DFT results

Within r2SCAN+rVV10//rev-vdW-DF2, the reaction Rh(EtCp)(cod)* → Rh(cod)* + (EtCp)* on Rh(111) precovered with 5.7 CO per nm² (1.57 nm² cell, cod: 1,5-cyclooctadiene) (remark: the same calculation in rev-vdW-DF2 missed its lab check on clean surfaces' barriers; the saddle is mainly another motion than the bond's breaking; the slab's lower magnetic state isn't used) is found to have an activation barrier from the adsorbed reactant of 0.27 eV.
the reaction Ir(EtCp)(chd)* → Ir(EtCp)* + chd* on Ir(211) precovered with 5.5 H per nm² (1.82 nm² cell, chd: 1,3-cyclohexadiene) was studied in rev-vdW-DF2 (remark: this method missed its lab check on clean surfaces' barriers; an adsorbate's ring lies on the surface, and has nearly left its metal; DFT didn't follow the whole path; the saddle is mainly another motion than the bond's breaking), where its activation barrier from the adsorbed reactant equals 1.51 eV.